DFT results

bcc molybdenum with its (110) face coated by a thin layer of melt-quenched TiN, 45 atoms/nm² layer, averaged over 2 samples, 112 Å² surface cell by PBEsol + Boltzmann transport (remark: the same calculation in r2SCAN missed its lab check; a learned potential made the layer; so thin a layer can crystallize, which makes the result depend on the cell) -> 1 − p, with p the Fuchs specularity parameter (0 for specular reflection) 0.757, Δρ·d per surface, thick-film limit, averaged over current directions 7.76 μΩ cm nm, surface-scattering contribution to the resistivity–thickness product per surface, thick-film limit, current along [001] 8.74 μΩ cm nm, surface-scattering contribution to the resistivity–thickness product per surface, thick-film limit, current along [1-10] 6.77 μΩ cm nm
bare (0001)-oriented ruthenium surface, surface Ru atom (bonded to 9 Ru, and to O of the adsorbate; level with the adsorbate-free surface's top heavy atom) beside reacted HCOOH (split into CHO2 (on Ru) and H (on Ru)), adsorbed at a surface density of 0.99 × 10¹⁴ per cm² by RPBE ΔSCF on r2SCAN+rVV10 geometries (remark: other products may be lower) -> Ru 3d5/2 core-level binding energy relative to EF (calibrated against one experimental peak) 279.85 eV, binding energy offset of the ruthenium 3d5/2 photoemission peak from the substrate's own peak -0.15 eV
α-quartz silicon dioxide, point defect C_O, charge 0, spin 1, about C1 symmetry, nucleus: O with 2 Si at 1.61 to 1.62 Å, 2.73 Å from the atom with the most spin by HSE06 -> principal component of A(¹⁷O) with the smallest absolute value -9.70 MHz, oxygen-17 hyperfine interaction tensor eigenvalue with the middle absolute value -10.6 MHz, largest-magnitude principal value of the ¹⁷O hyperfine tensor -16.5 MHz, core correction A1c to the ¹⁷O Fermi-contact hyperfine coupling 1.71 MHz
a-InZnO (In:Zn = 1:3), Zn atom (neighbours O at 1.92, 1.93 and 2.02 Å; H at 1.60 Å; nearest metal Zn at 2.64 Å; 1.6 Å from the defect) at an O vacancy holding two H (charge +2; as one H on metal and a hydroxyl; the missing O was bonded to 2 In and 2 Zn; nearest metals Zn at 1.8 Å, Zn at 2.3 Å, In at 2.5 Å, In at 2.6 Å and Zn at 2.8 Å) by r2SCAN (remark: such values missed their lab check; a learned potential made the glass) -> ⁶⁷Zn quadrupolar coupling constant C_Q 14.8 MHz, quadrupole asymmetry parameter η 0.69
amorphous In-Ga-Zn-O (In:Ga:Zn = 2:1:1), O atom (neighbours Ga at 1.83 Å (which has 4 O), Zn at 1.94 Å (4 O), In at 2.10 Å (5 O); 3.05 Å from the defect) at an O vacancy (charge +2; the missing O was bonded to 1 In, 2 Ga and 1 Zn; nearest metals Ga at 2.1 Å, Ga at 2.2 Å, In at 2.7 Å, Ga at 3.0 Å and Zn at 3.1 Å) by HSE06 ΔSCF on r2SCAN geometries (remark: not checked against measurements; a learned potential made the glass; includes a lasting rearrangement of the glass; without the cell's charged background, about 0.2 eV higher per unit of positive charge) -> O 1s chemical shift in binding energy, referenced to the average of all O sites in the defect-free film 0.34 eV
wurtzite GaN with Zn on 8.33% of the cation sites and O on 8.33% of the anion sites, stress-free, one quasi-random Ga44Zn4N44O4 cell by r2SCAN (remark: not checked against measurements) -> a lattice parameter 3.190 Å, unit-cell dimension along the c axis 5.191 Å
ligand dissociation step Ir(acac)(CO)(ad) → acac(ad) + Ir(CO)(ad) on the (211) facet of Ir, acac: acetylacetonate by harmonic transition-state theory on RPBE//rev-vdW-DF2 (remark: the barrier may be too low, as DFT didn't follow the whole path) -> log10 of the forward rate coefficient in s⁻¹ at 200 °C 13.0, log10 of the forward rate coefficient in s⁻¹ at 300 °C 13.1, log10 of the forward rate coefficient in s⁻¹ at 400 °C 13.1, log10 of the reverse reaction rate per site in s⁻¹ at unit coverages and 300 °C 6.3
aqueous-phase acidic Si–F hydrolysis with H₃O⁺ in a Si(SiH₃)₃–F cluster representing silicon after halogen etching, reactants plus 3 explicit H2O, etchant conc. 1 M, direct non-adduct route by ωB97M-V/C-PCM//B3LYP-D4 (remark: this method missed its lab check; no saddle was found, so a constrained structure stands in for it; a structure keeps a stray imaginary mode; probably too high, as the hydronium must stay beside the bond) -> Gibbs energy at 25 °C of the activated complex (formation of Si–O, rupture of Si–F, 2 hydrogen transfers) taking the separated reactants as zero 106.8 kJ mol⁻¹
copper–bismuth neutral-atom pair in isolation, lowest electronic state found, interaction energy divided by the bare nuclear Coulomb repulsion by scalar-relativistic r2SCAN (remark: not checked against measurements; lacks spin-orbit coupling, which matters here) -> interatomic screening function at 1.1 Å separation 0.00400, interatomic screening function at 1.2 Å separation 0.00273, interatomic screening function at 1.3 Å separation 0.00187, interatomic screening function at 1.4 Å separation 0.00126, interatomic screening function at 1.5 Å separation 0.000830, interatomic screening function at 1.6 Å separation 0.000527
amorphous InGaZnO4 of low density (5.53 g/cm³), In atom (with a share of the trapped electrons; neighbours O at 2.12, 2.26, 2.29 and 2.48 Å; nearest metal In at 2.89 Å; 1.85 Å from the defect) at an O vacancy (charge 0; the missing O was bonded to 2 In and 1 Ga; nearest metals In at 1.9 Å, In at 2.0 Å, Ga at 2.9 Å, Zn at 3.9 Å and Zn at 4.0 Å) by HSE06 ΔSCF on r2SCAN geometries (remark: not checked against measurements; a learned potential made the glass) -> In 3d chemical shift in binding energy, referenced to the average of all In sites in the defect-free film -0.10 eV
hexagonal wurtzite Zn₀.₆₇Mg₀.₃₃O with 2.08% oxygen deficiency in the form of uncompensated vacancies, no applied stress, one SQS realization with cell contents Zn₃₂Mg₁₆O₄₇ by PBEsol (remark: not checked against measurements) -> a lattice parameter 3.235 Å, unit-cell dimension along the c axis 5.160 Å
MoO2(NH3)Br2 adsorbed on Mo/N-terminated β-Mo2N(001) by r2SCAN+rVV10//rev-vdW-DF2 (remark: the same calculation in rev-vdW-DF2 missed its lab check) -> E_form (ref. Mo(s), HBr(g), NH₃(g), H₂O(g), H₂(g)) -7.84 eV
β-Ga2O3 (C2/m) with Mo on 4.17% of the Ga sites (1.6×10²¹ cm⁻³), periodic array of neutral dopants, site beside 6 O, at the undoped r2SCAN lattice, no spin-orbit coupling by HSE06 on r2SCAN geometries (remark: not checked against measurements) -> mean energy of the minority-spin Mo d level in the conduction band (above the valence band edge) 6.87 eV, bottom of the minority-spin Mo d level in the conduction band (above the valence band edge) 6.55 eV, top of the minority-spin Mo d level in the conduction band (above the valence band edge) 7.16 eV, occupancy of the minority-spin Mo d level in the conduction band 0.0 %, share on Mo of the minority-spin Mo d level in the conduction band 65 %
CHC adlayer on the Al-terminated θ-CuAl₂(001) surface, in-plane cell area 1.46 nm² by r2SCAN+rVV10//rev-vdW-DF2 (remark: not checked against measurements; the surface itself rearranges; may be far too high, as forms that rebuild the surface were set aside) -> mean formation energy per adsorbate at 8.2 per nm², against CH₄(g) and H₂(g) 3.83 eV, mean formation energy per adsorbate at 9.6 per nm², against CH₄(g) and H₂(g) 3.92 eV
TiNiGe (Pnma), r2SCAN structure, axes b < a < c by HSE06 + Boltzmann transport with a constant relaxation time (remark: the same calculation in r2SCAN missed its lab check on Hall coefficients for a constant mean free path; its Fermi surface is small, so slight doping could change this greatly; so anisotropic that a polycrystal's value can lie far from the mean) -> ordinary Hall effect (OHE) coefficient in a weak a-axis magnetic field at 295 K (negative for electrons) -274 ×10⁻¹⁰ m³/C, ordinary RH at 295 K (H ∥ b, low-field limit, negative if electron-like) 72.4 ×10⁻¹⁰ m³/C, low-field ordinary RH (295 K, H ∥ c) 83.4 ×10⁻¹⁰ m³/C, directional mean of the ordinary Hall coefficient for ωcτ ≪ 1 at 295 K (RH < 0 for electrons) -39.5 ×10⁻¹⁰ m³/C
silicon (100) surface in the 2×1 reconstruction with one fluorine atom at each end of every dimer, etch step F2(g) → F (on a further Si) + F (on the site's neighbour Si and the site's own Sn), with the surface's Si-Sn (the named bond) parted (the first reaction of F2 near the Sn-Si back bond of (*Si)2SnF2; once the site has reacted with 1 F2; Sn in place of the reacting Si atom), simulation cell of 1.18 nm² by HSE06-D3(BJ)//r2SCAN+rVV10 (remark: its k-points omit Γ, so the gap may be too wide) -> calculated HOMO–LUMO gap of the thin slab before the step, including surface states 1.85 eV, HOMO level of the slab before the etch step (E_vac = 0) -7.30 eV, vacuum-aligned LUMO level of the starting slab -5.45 eV, calculated Eg of the thin slab with adsorbed products, surface states included 1.81 eV